Computed values

When a near-interface Si dangling bond backed by three O, SiO₂ on Si₀.₇₅Ge₀.₂₅(110) strained to Si (4.3 Å into the amorphous SiO2 from interface 2, total charge 0, reaction: Si-H + H′2 → Si-H′ + HH′) is calculated with r²SCAN + harmonic transition-state theory (remark: one path at one site in one model; only H's modes are counted; no tunnelling; the same calculation in HSE06 missed its lab check), the k_H/k_D for the forward reaction at 125 °C is 1.7, the k_H/k_D for the forward reaction at 400 °C is 1.9, the kinetic isotope effect on the reverse rate constant, k_H/k_D, at 125 °C is 1.8 and the kinetic isotope effect on the reverse rate constant, k_H/k_D, at 400 °C is 1.9.
We ran r²SCAN + harmonic transition-state theory on V_O defect in the interface region of SiO₂ on Si(110) (5.0 Å into the amorphous SiO2 from interface 1, total charge 0, reaction: Si-Si + a free H atom → Si• + H-Si, or a bridge of H) (remark: one path at one site in one model; only H's modes are counted, with one too many at the saddle; no tunnelling; not checked against measurements) and found that its k_H/k_D for the forward reaction at 125 °C is 0.6, its k_H/k_D for the forward reaction at 400 °C is 0.8, its kinetic isotope effect on the reverse rate constant, k_H/k_D, at 125 °C is 1.9 and its kinetic isotope effect on the reverse rate constant, k_H/k_D, at 400 °C is 1.4.
We ran r²SCAN + harmonic transition-state theory on a non-defective Hf-O bond near the HfO₂-on-Si(001) interface (1.7 Å into the amorphous HfO2 from interface 1, the upper (001) face of Si against HfO2, total charge 0, reaction: Hf-O + NH3 → Hf-NH2 + H-O) (remark: one path at one site in one model; the bonds that change differ from those named; only H's modes are counted; no tunnelling; not checked against measurements) and found that its k_H/k_D for the forward reaction at 125 °C is 1.6, its k_H/k_D for the forward reaction at 400 °C is 1.4, its kinetic isotope effect on the reverse rate constant, k_H/k_D, at 125 °C is 1.5 and its kinetic isotope effect on the reverse rate constant, k_H/k_D, at 400 °C is 1.4.
When an N vacancy near the interface of Al2SiO5 on GaN(0001) (0.8 Å into the GaN from interface 2, the N face, (000-1), of GaN against Al2SiO5, total charge +2, reaction: H in the N vacancy → the vacancy + H on a nearby anion) is calculated with r²SCAN + harmonic transition-state theory (remark: one path at one site in one model; may include a change elsewhere in the stack; only H's modes are counted; no tunnelling; not checked against measurements), the k_H/k_D for the forward reaction at 125 °C is 1.4, the k_H/k_D for the forward reaction at 400 °C is 1.4, the kinetic isotope effect on the reverse rate constant, k_H/k_D, at 125 °C is 5.2 and the kinetic isotope effect on the reverse rate constant, k_H/k_D, at 400 °C is 2.8.